| formula | space group | system | functional | result |
|---|---|---|---|---|
| RuSeSn | - | thin (010)-oriented layer, around 9 Å in thickness, indices relative to the ordered structure's axes | MS1 | density of states within about 0.2 eV of the Fermi level 0.575 states/eV per atom |
| VRh | - | (001) film, about 13 Å thick (on the ordered crystal's own axes), with Ir for the outermost Rh | PBEsol | density of states within about 0.2 eV of the Fermi level 1.016 states/eV per atom |
| Mg2Sc2Zr | - | thin (001)-oriented layer, ≈11-Å-thick layer with the outermost Mg substituted by Ag, indices in the ordered crystal's lattice basis | HSE06 | density of states within about 0.2 eV of the Fermi level 0.728 states/eV per atom |
| MoNi8(100) surface | I4/mmm | 3.7 Å thick film | HSE06 | density of states within about 0.2 eV of the Fermi level 0.241 states/eV per atom; spin polarisation near the Fermi level -28.77 %; largest spin moment on one atom 0.881 μB |